Calculated properties

We ran r2SCAN+U on RbMnAs2O7 in P-1 and found that its E_hull is 0.0 meV/atom and its mass per unit volume is 4.08 g/cc.